Formula & System & Method & Remark & Result \\
\hline
α-cristobalite SiO$_{2}$(101) with 4.9 Q³ silanols/nm² & C atom (in a molecule with no bond to the surface; bonded to 3 H and C; one of 2 alike) of intact adsorbed HNEt2, coverage 0.61 × 10¹⁴ cm⁻² & r²SCAN ΔSCF on r²SCAN+rVV10 geometries & not checked against measurements; at best metastable, as a reacted form is lower & core-level C 1s binding-energy shift (relative to C bonded to 3 H and C in gaseous HNEt2) -0.05 eV; initial-state part of the C 1s shift (relative to C bonded to 3 H and C in gaseous HNEt2) 0.63 eV; final-state (screening) part of the C 1s shift (relative to C bonded to 3 H and C in gaseous HNEt2) -0.68 eV \\
amorphous HfO$_{2}$ surface at a coverage of 6.7 OH per nm² & C atom (in C2H5Zn; bonded to 3 H and C) of the adsorbed product of the step O-H* + ZnEt2 → O-ZnEt* + C2H6, coverage 0.84 × 10¹⁴ cm⁻² & r²SCAN ΔSCF on r²SCAN+rVV10 geometries & not checked against measurements; one small patch, and a learned potential made the glass; the product may have lower forms & C 1s chemical shift with respect to C bonded to 3 H and C in diethylzinc vapor -1.32 eV; initial-state part of the C 1s shift (relative to C bonded to 3 H and C in gaseous ZnEt2) -0.05 eV; final-state contribution to the C 1s core-level binding-energy shift relative to C bonded to 3 H and C in gas-phase ZnEt2 -1.27 eV \\